DFT results

With r2SCAN+U, we obtain for monoclinic CaCrP4O12 (C2/c) an effective density of valence states at 300 K of 3.7e+20 per cm³ and a distance to the next valence band of its spin of 0.00 eV.
Calculations on Ba4FePu3O12 (P-1) with r2SCAN+U yield an other spins edge below the valence band top of 0.13 eV and an other spins edge above the conduction band bottom of 0.55 eV.
Calculations on orthorhombic HfZr2NiAu2Al3 (Amm2) with DFT-r2SCAN yield a mean interband ε2 from 800 to 2500 nm of 40.
Calculations on orthorhombic SrCuCrSe3 (Cmcm) with DFT-r2SCAN yield a mean Bader charge (Sr) of 1.51 e, a mean Bader charge (Cu) of 0.35 e, a mean Bader charge (Cr) of 1.27 e and a mean Bader charge (Se) of -1.04 e.
With r2SCAN+U+rVV10, we obtain for trigonal TlYVCl6 (P-31c) a mean Bader charge (Tl) of 0.80 e, a mean Bader charge (Y) of 2.18 e, a mean Bader charge (V) of 1.45 e and a mean Bader charge (Cl) of -0.74 e.
With r2SCAN+rVV10, we obtain for monoclinic BaSrNi (P21/m) a mean Bader basin volume (Ba) of 47.5 Å³, a mean Bader basin volume (Sr) of 46.2 Å³ and a mean Bader basin volume (Ni) of 30.9 Å³.
With DFT-r2SCAN, we obtain for HfPd9Zn2 (P4/mmm) an interband ε2 (3 eV) of 11 and an interband ε2 (5 eV) of 7.1.
With DFT-HSE06, we obtain for triclinic SrMgFe(PO4)2 (P-1) a computed least direct gap of 4.02 eV.
Calculations on orthorhombic Ti2AlGe3 (Amm2) with DFT-r2SCAN yield an elastic constant (C11) of 252 GPa, an elastic constant (C12) of 105 GPa, an elastic constant (C13) of 52.0 GPa, an elastic constant (C22) of 234 GPa, an elastic constant (C23) of 54.5 GPa and an elastic constant (C33) of 191 GPa.
With DFT-r2SCAN, we obtain for Hf4SiN3 (P63/mmc) a width of hyperbolic range of 0.00 eV and a mean interband ε2 from 800 to 2500 nm of 46.
With DFT-r2SCAN, we obtain for monoclinic Ca4PtAg3 (Pm) an elastic constant (C11) of 71.9 GPa, an elastic constant (C12) of 39.4 GPa, an elastic constant (C13) of 29.1 GPa, an elastic constant (C22) of 74.2 GPa, an elastic constant (C23) of 37.3 GPa and an elastic constant (C33) of 55.3 GPa.
Calculations on monoclinic ZnNiAlO4 (C2/c) with r2SCAN+U yield a volume of 9.6 Å³ per atom.